Simulation summary

With rev-vdW-DF2, we obtain for a sheet of Sn<sub>2</sub>SeTe an ionization potential of 4.23 eV.
Calculations on a sheet of MoWS<sub>3</sub>Te (+1.6% equibiaxial in-plane strain) with HSE06@PBE (remark: doubtful) yield an ionization potential of 5.95 eV.
With DFT (LDA), we obtain for a sheet of Ge<sub>2</sub>Bi<sub>2</sub>Se<sub>5</sub> an ionization potential of 5.71 eV.
Calculations on a sheet of anhydrous magnesium chloride (+1% equibiaxial in-plane strain) with DFT-HSE06 yield an ionization potential of 9.27 eV.
Calculations on a sheet of Ti<sub>2</sub>ZrHfSe<sub>8</sub> (uniaxially strained in-plane by +1%, normal to a shortest lattice vector) with DFT-HSE06 yield an ionization potential of 5.81 eV.
Calculations on a sheet of MoSnS<sub>4</sub> (+3.2% equibiaxial in-plane strain) with DFT-PBEsol yield an ionization potential of 6.15 eV.
Calculations on a two-dimensional (2D) nanosheet of GeBiSbTe4 with HLE17 (remark: doubtful) yield an ionization potential of 6.47 eV.
Calculations on a sheet of PbFI (uniaxially strained in-plane by -1%, normal to a shortest lattice vector) with N12-SX yield an ionization potential of 6.97 eV.
With DFT-HSE06, we obtain for a sheet of NbSe2Cl2 an ionization potential of 5.92 eV.
Calculations on a sheet of Ge<sub>2</sub>SeTe with HSE12s (remark: doubtful) yield an ionization potential of 4.28 eV.
With DFT-HSE06, we obtain for a sheet of HfSn<sub>2</sub>S<sub>6</sub> (cell parameters taken from Sn<sub>2</sub>PtS<sub>6</sub>) an ionization potential of 7.25 eV.
With HSE06@PBE, we obtain for a sheet of hafnium(IV) oxide an ionization potential of 9.11 eV.
With DFT-r2SCAN, we obtain for a sheet of Ge<sub>2</sub>Bi<sub>2</sub>S<sub>5</sub> (cell parameters taken from Ge<sub>2</sub>Bi<sub>2</sub>Se<sub>5</sub>) an ionization potential of 6.06 eV.
Calculations on a sheet of PbFCl with DFT-r2SCAN yield an ionization potential of 7.59 eV.
Calculations on a sheet of yttrium triiodide with DFT-r2SCAN yield an ionization potential of 6.04 eV.
With mTASK, we obtain for a sheet of SnGeBi<sub>4</sub>Se<sub>8</sub> (remark: doubtful) an ionization potential of 5.73 eV.
With vdW-DF, we obtain for a sheet of InSbSiTe<sub>4</sub> (remark: doubtful) an ionization potential of 4.45 eV.
With DFT-HSE06, we obtain for a sheet of InSiTe<sub>3</sub> (-3% equibiaxial in-plane strain) an ionization potential of 5.44 eV.
Calculations on a sheet of Sn2GeSe6 with PBEsol+D3(BJ) yield an ionization potential of 5.70 eV.
With DFT (LDA), we obtain for a sheet of BiSbTe3 (+4% uniaxial strain along a shortest lattice vector) an ionization potential of 5.36 eV.
Calculations on a sheet of Pb<sub>2</sub>SeTe with DFT-r2SCAN (remark: doubtful) yield an ionization potential of 4.65 eV.
Calculations on a sheet of NpTeO<sub>5</sub> with DFT-HSE06 yield an ionization potential of 7.83 eV.
Calculations on a sheet of diarsenic triselenide (+2.4% equibiaxial in-plane strain) with DFT (LDA) yield an ionization potential of 5.52 eV.
Calculations on a sheet of Sn<sub>3</sub>TiSe<sub>8</sub> (uniaxially strained in-plane by +1.5%, normal to a shortest lattice vector, remaining dimensions unchanged) with MS0 yield an ionization potential of 6.01 eV.
Calculations on a sheet of HfSSe with HSE06@PBE yield an ionization potential of 6.29 eV.
Calculations on a sheet of plutonium(III) chloride with DFT-HSE06 yield an ionization potential of 6.76 eV.
With BLYP, we obtain for a sheet of cadmium dibromide (uniaxially strained in-plane by +2%, normal to a shortest lattice vector, remaining dimensions unchanged) an ionization potential of 7.22 eV.
Calculations on a sheet of chromium(III) oxide chloride (uniaxially strained in-plane by +0.5%, normal to a shortest lattice vector) with DFT-PBEsol yield an ionization potential of 5.58 eV.
With DFT-r2SCAN, we obtain for a sheet of PbSnSe<sub>2</sub> (remark: doubtful) an ionization potential of 5.70 eV.
Calculations on a sheet of Ag2BrI with PBEsol+D3(BJ)+U (remark: doubtful) yield an ionization potential of 5.83 eV.
With DFT-r2SCAN, we obtain for a sheet of stannous selenide (+1.5% equibiaxial in-plane strain) (remark: doubtful: it relaxed to a cell whose proportions differ from the given one's by over 8%) an ionization potential of 4.90 eV.
Calculations on a sheet of ScGeBiTe<sub>4</sub> with DFT (LDA) (remark: doubtful) yield an ionization potential of 5.90 eV.